La2NiO5 [P21/c]; r²SCAN+U; atomic volume: 12.4 Å3/atom
Rh2BaGe2As4 [P-1]; r²SCAN; atomic volume: 22.3 Å3/atom